## Ba3SrBe2As4 (Cm)
r2SCAN results
mean distance from Sr to its 8 nearest neighbours: 3.307 Å
mean distance from Ba to its 8 nearest neighbours: 3.365 Å